r2SCAN meta-GGA predicts that a TiTaGe₂Si₂(1 1 0) slab (F222) (8.4 Å film) (remark: doubtful: it includes the strain energy of another functional's geometry) has a surface energy of 2.17 J/m².

rigid-ion Morse (force field) gives an ilmenite-type MgSnO₃(112̄0) slab (R3̄) (5.3 Å film) a surface energy of 1.83 J/m².

revTPSS predicts that the (11-20) surface of Al4PAs2Sb (R3m) (6.1 Å film) (remark: doubtful: it includes the strain energy of another functional's geometry) has a surface energy of 0.72 J/m².

PET-OMat-S (machine-learned potential) gives a Sc₃RuC₄(1 0 0) slab (Immm) (8.2 Å film) a surface energy of 1.56 J/m².

PET-OMAD-S (machine-learned potential) gives the (10-10) surface of wurtzite HgSe (P63mc) (7.5 Å film) a surface energy of 0.15 J/m².

DFT (PBE) gives a LiGaSe₂(112̄0) slab (R3m) (10.1 Å film) a surface energy of 0.21 J/m².

DFT (PBE) gives the (010) surface of MgCd3O4 (Cm) (7.1 Å film) a surface energy of 0.78 J/m².

WC gives an Al₂Ni(112̄0) slab (P3̄m1) (9.7 Å film) (remark: doubtful: it includes the strain energy of another functional's geometry) a surface energy of 1.55 J/m².

vdW-DF-C09 gives a BaNi₂P₂(1 0 0) slab (I4/mmm) (4.0 Å film) a surface energy of 1.27 J/m².

r2SCAN meta-GGA gives the (110) surface of rock-salt ZnO (Fm-3m) (9.1 Å film) (remark: doubtful: it includes the strain energy of another functional's geometry) a surface energy of 1.75 J/m².

DFT (PBE) gives a double perovskite MgLa₂TiO₆(0 1 0) slab (8.4 Å film) (remark: doubtful: it includes the strain energy of another functional's geometry) a surface energy of 1.05 J/m².

DFT (PBEsol) gives a TiSb₂(1 0 1) slab (I4/mcm) (4.3 Å film) a surface energy of 1.09 J/m².

DFT (PBEsol) gives a VNiSi(1 1 0) slab (F4̄3m) (9.6 Å film) a surface energy of 2.18 J/m².

PET-OMAD-S (machine-learned potential) predicts that a HfSiO₄(0 1 0) slab (Cmmm) (9.8 Å film) has a surface energy of 1.55 J/m².

WC gives a CdS(101̄0) slab (P6₃mc) (10.9 Å film) a surface energy of 0.51 J/m².

Measurements on In (I4/mmm) find a mean surface energy of 0.63 J/m² (generally measured just below melting point). PET-OMat-S (machine-learned potential) predicts that the (100) surface of In (I4/mmm) (15.4 Å film) (remark: doubtful) has a surface energy of 0.39 J/m².

DFT (PBE) predicts that a MnP-type PtGe(0 0 1) slab (Pnma) (9.1 Å film) has a surface energy of 1.11 J/m².

DFT (PBE) predicts that an Y₂ScAlN₄(112̄0) slab (R3̄m) (8.2 Å film) has a surface energy of 2.07 J/m².

DFT (PBEsol) gives a LaMnSi₂(0 0 1) slab (Cmcm) (6.0 Å film) a surface energy of 1.56 J/m².

PET-OMat-S (machine-learned potential) gives the (10-10) surface of wurtzite AlN (P63mc) (10.8 Å film) a surface energy of 2.16 J/m².

SCAN gives a GaBP₂(112̄0) slab (P3m1) (3.5 Å film) (remark: doubtful: it includes the strain energy of another functional's geometry) a surface energy of 0.48 J/m².

MEAM (force field) predicts that a L10 NiCu(1 0 1) slab (P4/mmm) (12.0 Å film) has a surface energy of 1.33 J/m².

PET-OMat-S (machine-learned potential) gives a MnCoNi₂(1 1 0) slab (Pmmm) (6.1 Å film) (remark: not the ground state) a surface energy of 1.97 J/m².

DFT (PBEsol) gives a Zn₅S₃SeTe(1 0 0) slab (Imm2) (7.9 Å film) a surface energy of 0.41 J/m².